A Zn atom (bonded to 5 O; 3.60 Å from the defect) at interstitial H (charge -1; as H on metal; nearest metals Zn at 1.8 Å, In at 2.0 Å, In at 2.4 Å, Ga at 2.7 Å and Ga at 2.7 Å) in InGaZnO$_4$ (amorphous, quench rate = 3 K/ps) was studied in HSE06 on r2SCAN geometries (remark: such values missed their lab check; a learned potential made the glass; usually not the lowest form at this charge), where its ⁶⁷Zn quadrupole coupling C_Q (eQV_zz/h) equals -17.5 MHz.